First-principles data

r2SCAN+rVV10 run on Nb_3 cluster adsorbed on Mo(110), most stable structure located, not reacted with the substrate (remark: this method missed its lab check) finished: binding energy per atom relative to isolated adatoms (positive = bound) = 0.42 eV, adatom detachment energy (one atom, final state an isolated adatom) = 0.72 eV, per-atom energy with the bulk metal as zero = 0.34 eV, cohesive energy per atom of the adsorbed cluster, including its bonding to the surface, vs. free atoms (positive = bound) = 6.42 eV
HSE06+D3(BJ)//r2SCAN+rVV10 run on 2-atom ruthenium cluster adsorbed on the hydrogen-passivated 4H-SiC(0001) surface (one H per outermost Si), most stable structure found, including reactions with the surface (remark: the same calculation in r2SCAN+rVV10 missed its lab check; it reacts with the surface, and a lower structure may well be missing) finished: binding energy per atom relative to isolated adatoms (positive = bound) = 0.55 eV
RPBE run on a 6-atom Bi cluster on bare ZrN(100), lowest form found, unreacted with the surface (remark: the same calculation in r2SCAN+rVV10 missed its lab check; the program warned about an electronic state) finished: binding energy per atom relative to isolated adatoms (positive = bound) = 0.12 eV, adatom detachment energy (one atom, final state an isolated adatom) = 0.04 eV, cohesive energy per atom of the adsorbed cluster, including its bonding to the surface, vs. free atoms (positive = bound) = 2.30 eV, E_4 + E_2 − E_N (adsorbed clusters, N the total number of atoms) = -0.16 eV, E_3 + E_3 − E_N (adsorbed clusters, N the total number of atoms) = -0.24 eV
rev-vdW-DF2 run on Zn_4 cluster on α-cristobalite SiO2(101) (2.4 OSiMe3/nm², 2.4 OH/nm²), most stable structure located, not reacted with the substrate (remark: the same calculation in r2SCAN+rVV10 missed its lab check; an atom lies within the surface; includes the cost of raising sunken adatoms to the surface) finished: binding energy per atom relative to isolated adatoms (positive = bound) = 0.07 eV